When the formation of the AsCl2⁺/O⁻ ion pair in electron collisions with free AsOCl2 molecules is calculated with B2GP-PLYP-D3(BJ)//ωB97X-D3(BJ) (remark: not checked against measurements), the 0 K thermochemical threshold energy is 10.36 eV.
We ran CCSD(T)//ωB97X-D3(BJ) on the gas-phase dissociative ionization e⁻ + LaHEt2 → LaHEt⁺ + C2H5 + 2 e⁻ (remark: not checked against measurements) and found that its 0 K thermochemical threshold energy is 7.76 eV.